Cr1 Ni1 Ru3 in P21/m by r²SCAN -> magnetic moment on the chromium atom 2.15 Bohr magnetons, magnetic moment on the nickel atom -0.32 Bohr magnetons
Ag1 C1 Cr1 Sc2 in P4/mmm by r²SCAN -> magnetic moment on the scandium atom -0.04 Bohr magnetons, magnetic moment on the chromium atom 2.21 Bohr magnetons, magnetic moment on the carbon atom -0.17 Bohr magnetons
Cd1 F6 V1 in P-1 by r2SCAN+U -> magnetic moment on the vanadium atom 0.79 Bohr magnetons
Ge1 Ni1 Zr4 in P4/mcc by r²SCAN -> magnetic moment on the zirconium atom 0.04 Bohr magnetons